rev-vdW-DF2 run on Ga1 Pd2 [P6̄2m], on the lattice of Ag2Ga finished: density of states within about 0.2 eV of the Fermi energy = 0.477 states/eV per atom
DFT (PBE) run on Pt1 Se4 Ti1 [P3̄m1] finished: density of states within about 0.2 eV of the Fermi energy = 0.280 states/eV per atom
PW91 run on Ni2 W3 [Immm] finished: density of states within about 0.2 eV of the Fermi energy = 0.707 states/eV per atom
DFT (PBE) run on Nb1 W2 [I4/mmm], on the lattice of W2Mo finished: density of states within about 0.2 eV of the Fermi energy = 0.380 states/eV per atom, average band velocity magnitude at EF = 8.774 10⁵ m/s